Computed values

cubic LiMn₂In (Fm3̄m) by DFT-r2SCAN → energy of formation -0.1 eV per atom